Simulation summary

Q: What does DFT (r2SCAN) give for S<sub>6</sub>SeSn<sub>4</sub>Te [R3m]?
A: The mixing enthalpy with respect to R-3m Sn<sub>2</sub>SeS<sub>3</sub> and R-3m Sn<sub>2</sub>TeS<sub>3</sub> is 4.201 meV atom⁻¹.